{"compound": "orthorhombic AgAuK2", "space_group": "Cmcm, no. 63", "method": "r2SCAN+rVV10", "reflectivity difference ΔR between polarisations at λ = 633 nm [points]": 42}
{"compound": "Ba2SrC6F5", "space_group": "P3m1", "method": "DFT-r2SCAN", "reflectivity difference ΔR between polarisations at λ = 633 nm [points]": 71, "average interband ε2 from 800 to 2500 nm": 0.1, "average C_abs/V of a small sphere in water (λ = 700–1350 nm) [μm² per μm³]": 40.9, "average C_abs/V of a small sphere in water (λ = 400–700 nm) [μm² per μm³]": 3.9}
{"compound": "La4Ti2W7O27", "space_group": "P321", "system": "wavelength: 633, thickness: 10", "method": "DFT-r2SCAN", "reflectivity difference ΔR between polarisations at λ = 633 nm [points]": 4, "average C_abs/V of a small sphere in water (λ = 400–700 nm) [μm² per μm³]": 21.0, "average C_abs/V of a small sphere in water (λ = 700–1350 nm) [μm² per μm³]": 37.0, "average interband ε2 from 800 to 2500 nm": 5.9}
{"compound": "monoclinic Ga8O15Sn2", "space_group": "C2/c, no. 15", "system": "wavelength: 633, thickness: 10", "method": "DFT-r2SCAN", "reflectivity difference ΔR between polarisations at λ = 633 nm [points]": 24, "average C_abs/V of a small sphere in water (λ = 400–700 nm) [μm² per μm³]": 10.3, "average C_abs/V of a small sphere in water (λ = 700–1350 nm) [μm² per μm³]": 3.7, "average interband ε2 from 800 to 2500 nm": 0.2}
{"compound": "monoclinic Hf3NdS6", "space_group": "C2/m, no. 12", "method": "r2SCAN+rVV10", "reflectivity difference ΔR between polarisations at λ = 633 nm [points]": 14, "average interband ε2 from 800 to 2500 nm": 3.2, "average C_abs/V of a small sphere in water (λ = 700–1350 nm) [μm² per μm³]": 18.8, "average C_abs/V of a small sphere in water (λ = 400–700 nm) [μm² per μm³]": 14.3}
{"compound": "hexagonal B9Cd2N9", "space_group": "P-6, no. 174", "method": "DFT-r2SCAN", "reflectivity difference ΔR between polarisations at λ = 633 nm [points]": 10}
{"compound": "CaScO2", "space_group": "Fd-3m", "method": "DFT-r2SCAN", "reflectivity difference ΔR between polarisations at λ = 633 nm [points]": 0, "average interband ε2 from 800 to 2500 nm": 7.5, "average C_abs/V of a small sphere in water (λ = 700–1350 nm) [μm² per μm³]": 6.7, "average C_abs/V of a small sphere in water (λ = 400–700 nm) [μm² per μm³]": 64.3}
{"compound": "orthorhombic Hf12Li3MgN16", "space_group": "Immm, no. 71", "method": "DFT-r2SCAN", "reflectivity difference ΔR between polarisations at λ = 633 nm [points]": 60, "average interband ε2 from 800 to 2500 nm": 4.6, "average C_abs/V of a small sphere in water (λ = 700–1350 nm) [μm² per μm³]": 17.1, "average C_abs/V of a small sphere in water (λ = 400–700 nm) [μm² per μm³]": 21.7}